| Crystal | Case | Method | Remark | ¹¹⁹Sn isotropic hyperfine parameter [MHz] | Axial component b of the tin-119 hyperfine tensor (A∥ = A_iso + 2b) [MHz] |
|---|---|---|---|---|---|
| rutile SnO2 | tin vacancy defect next to an oxygen vacancy defect, charge -1, spin 1/2, about C1 symmetry, nucleus: Sn with 6 O at 1.97 to 2.10 Å, 3.82 Å from the atom with the most spin | DD-PBE0 on HSE06 geometries | the isotropic part lacks core polarization | 10.6 | -0.50 |